Simulation summary

SevenNet-0 (machine-learned potential) run on IrPdPtAgO6 (#146) finished: Hill shear modulus = 25.67 GPa, isotropic Young's modulus in the Voigt–Reuss–Hill (VRH) scheme = 72.49 GPa, single-crystal elastic constant C11 = 181.6 GPa, single-crystal elastic constant C12 = 148.6 GPa, single-crystal elastic constant C13 = 109.2 GPa, single-crystal elastic constant C33 = 157.2 GPa